First-principles data

Calculations on the product-side complex on the gas-phase ligand-exchange pathway from RhF6 + TiCl4 to RhClF5 + TiCl3F (quartet) with ωB97X-D3(BJ) yield a F–Ti Mayer bond order (longer extra bond linking the reactants) of 0.28, a net charge of the first reactant fragment from Hirshfeld population analysis of -0.24 e and a Nα − Nβ on the first reactant fragment of 1.87.